crystal; system; theory; remark; molecular adsorption energy (negative if bound) [eV]
SiOCH model surface of methylated a-SiO₂ (2.8 Si-CH₃/nm², 1.4 OH/nm²); trimethylamine adsorbed, slab cell with a surface area of 1.45 nm²; ωB97M-V//r2SCAN+rVV10; "not checked against measurements; one patch of a glass that a learned potential made; the slab may have a lower form"; -0.76